First-principles data

With DFT-PBE, we obtain for Br1 Hf2 P1 Si2 (space group #99) a ΔH_f of -0.71 eV per atom.
With DFT-PBE, we obtain for Hf3SnO8 (space group P-43m) (remark: doubtful) an electron effective mass m* of 0.67 m_e.
Calculations on an atomically thin sheet of Cl2 Sn1 (lattice fixed to that of PbCl2) with HSE06@PBE yield an electron affinity χ of 4.21 eV.
With rev-vdW-DF2, we obtain for galena (PbS) (space group Fm-3m) (+1.6% uniaxial strain along [001]) a reciprocal of the direction-averaged inverse hole effective mass of 0.140 m_e. In the lab, unstrained PbS (Fm-3m) shows a hole mass of 0.1 m_e (approximate).